| crystal | space group | system | functional | result |
|---|---|---|---|---|
| Sn2SiGe2(010) surface | C2/m, No. 12 | film 5.7 angstroms in thickness | r2SCAN+rVV10 | near-Fermi-level density of states (DOS, window half-width ≈ 0.2 eV) 0.378 states/eV per atom |
| intermetallic Ti4W(010) surface | P21/m, No. 11 | film 6.9 angstroms in thickness | r2SCAN+SOC | near-Fermi-level density of states (DOS, window half-width ≈ 0.2 eV) 1.457 states/eV per atom |
| intermetallic Ca2Pd2In3 | - | (110) slab, thickness ≈ 8 Å, indices referred to the ordered cell | HSE06 | near-Fermi-level density of states (DOS, window half-width ≈ 0.2 eV) 0.423 states/eV per atom |
| intermetallic ScTi2Ga4(101) surface | I4/mmm, No. 139 | film 16.6 angstroms in thickness | PBEsol | near-Fermi-level density of states (DOS, window half-width ≈ 0.2 eV) 0.875 states/eV per atom |
| intermetallic Rh5Pt4 | I4/mmm, No. 139 | - | r2SCAN+SOC | near-Fermi-level density of states (DOS, window half-width ≈ 0.2 eV) 1.596 states/eV per atom |
| WPt5 | Cmmm | - | r2SCAN+SOC | near-Fermi-level density of states (DOS, window half-width ≈ 0.2 eV) 0.810 states/eV per atom |
| titanium tungsten molybdenum carbide Ti2WMoC4 | R3m, No. 160 | (11-20) face, film 7.6 angstroms in thickness | HSE06 | near-Fermi-level density of states (DOS, window half-width ≈ 0.2 eV) 0.276 states/eV per atom |
| intermetallic HfVAu4(110) surface | P4/mmm, No. 123 | film 4.9 angstroms in thickness | r2SCAN | near-Fermi-level density of states (DOS, window half-width ≈ 0.2 eV) 0.509 states/eV per atom; spin polarization near the Fermi level -21.34 %; largest on-site spin moment 2.429 μB |
| intermetallic FePt5 | P-62m, No. 189 | - | v2-sregTM | near-Fermi-level density of states (DOS, window half-width ≈ 0.2 eV) 0.886 states/eV per atom; spin polarization near the Fermi level -16.92 %; largest on-site spin moment 3.317 μB |
| intermetallic MgHf4Zr5(101) surface | P4/mmm, No. 123 | film 9.3 angstroms in thickness | r2SCAN | near-Fermi-level density of states (DOS, window half-width ≈ 0.2 eV) 1.285 states/eV per atom |
| intermetallic Au5CuSn6(10-10) surface | P-31m, No. 162 | film 6.4 angstroms in thickness | r2SCAN | near-Fermi-level density of states (DOS, window half-width ≈ 0.2 eV) 0.545 states/eV per atom |
| intermetallic Ag3CuAl2 | P4mm, No. 99 | - | HSEsol | near-Fermi-level density of states (DOS, window half-width ≈ 0.2 eV) 0.195 states/eV per atom |